Computed values

r2SCAN run on Zr2PbO2 (space group I4/mmm, tetragonal) finished: volume = 16.3 Å³/atom